| formula | space group | case | method | mean nearest-neighbour distance [Å] | separation of the film's two opposite outermost atomic planes [Å] | minimum distance between any two atoms [Å] |
|---|---|---|---|---|---|---|
| NbAs2 (100) surface | #12 | 8.1-Å-thick slab | DFT-LDA | 2.597 | 6.324 | 2.550 |
| BaCd2CTe (11-20) surface | #156 | 6.6-Å-thick slab | DFT (PBE) | 2.466 | 5.654 | 2.158 |